Simulation summary

We ran GGA-PBEsol on the TiAg4 (100) surface (I4/m, No. 87) (12.8 Å thick film) (remark: doubtful: the average over energy may be far from the value at the Fermi level itself, and can even change the other way) and found that its DOS within ~0.2 eV of EF is 0.685 states/eV per atom.

We ran GGA-PBEsol on the Mn2Rh3Si (010) surface (Cmmm, No. 65) (12.6 Å thick film) and found that its DOS within ~0.2 eV of EF is 0.586 states/eV per atom, its near-EF spin polarization is 35.30 % and its highest spin magnetic moment among all atomic sites is 3.977 μ_B.

We ran v2-sregTM on a (11-20) film of NbPtCu (roughly 9 Å in thickness, outermost Cu sites occupied by Ni) and found that its DOS within ~0.2 eV of EF is 0.879 states/eV per atom.

When the VPtB (001) surface (Cmcm, No. 63) (5.8 Å thick film) is calculated with GGA-PBEsol, the DOS within ~0.2 eV of EF is 0.834 states/eV per atom.

When Zr2Ni4InGa (P-3m1, No. 164) is calculated with HSE, the DOS within ~0.2 eV of EF is 0.504 states/eV per atom.

When the RuPt (110) surface (P4/mmm, No. 123) (11.4 Å thick film) is calculated with r²SCAN+rVV10, the DOS within ~0.2 eV of EF is 1.394 states/eV per atom.

We ran DFT-LDA on a (100) film of BaAg2Ge2 (roughly 9 Å in thickness, outermost Ag sites occupied by Cd) (remark: doubtful) and found that its DOS within ~0.2 eV of EF is 0.457 states/eV per atom.

When ZnIr2Sn2 (P-3m1, No. 164) is calculated with r²SCAN, the DOS within ~0.2 eV of EF is 0.359 states/eV per atom.